Calculated properties

We ran PBEsol on Si: silicon with 2 Cu and 1 Si added, structure feed73 and found that its relative energy (starting structure = 0) is 0.58 eV.